{"compound": "Ga2TeSe", "space_group": "#187", "method": "r2SCAN meta-GGA", "electronic permittivity by r2SCAN": 8.08}
{"compound": "BaCaO2", "space_group": "#62", "method": "r2SCAN meta-GGA", "electronic permittivity by r2SCAN": 3.79}
{"compound": "BaAl2Si2O8", "space_group": "#147", "method": "r2SCAN meta-GGA", "electronic permittivity by r2SCAN": 2.49}
{"compound": "CdSnP2 chalcopyrite", "observed": "electronic permittivity 10 (chalcopyrite, 300 K, unpolarized, infrared)", "method": "r2SCAN meta-GGA", "electronic permittivity by r2SCAN": 10.70}
{"compound": "Cu2S", "space_group": "P43212", "method": "r2SCAN meta-GGA", "electronic permittivity by r2SCAN": 11.66}
{"compound": "Zn2GeSiAs4", "space_group": "#82", "method": "r2SCAN meta-GGA", "electronic permittivity by r2SCAN": 12.11}
{"compound": "Sr2ZnO3", "space_group": "#15", "method": "r2SCAN meta-GGA", "electronic permittivity by r2SCAN": 3.69}
{"compound": "gamma-Mg2GeO4", "method": "r2SCAN meta-GGA", "electronic permittivity by r2SCAN": 3.17}
{"compound": "Y3GaS6", "space_group": "#36", "method": "r2SCAN meta-GGA", "electronic permittivity by r2SCAN": 5.94}
{"compound": "Mg2Sn2AsP3", "space_group": "#5", "method": "r2SCAN meta-GGA", "electronic permittivity by r2SCAN": 8.45}
{"compound": "BaPd2S3", "space_group": "#11", "method": "r2SCAN meta-GGA", "electronic permittivity by r2SCAN": 8.85}
{"compound": "CaPbZr2O6", "space_group": "#1", "method": "r2SCAN meta-GGA", "electronic permittivity by r2SCAN": 4.91}